Calculated properties

- α-quartz SiO$_{2}$ (P3$_{2}$21), aluminum–fluorine complex (AlSi–FO), C1 geometry, q = 0: RPBE at r2SCAN's lattice average distance between the defect Al atom and 3 neighboring O atoms 1.704 Å, F–Si bond length at the defect 1.673 Å
- InGaZnO$_{4}$ (P2/m), aluminum replacing gallium (AlGa), Ga/Zn row ordering, q = 0, point group Cs: HSE06 at r2SCAN's lattice average distance between the defect Al atom and 3 neighboring O atoms 1.818 Å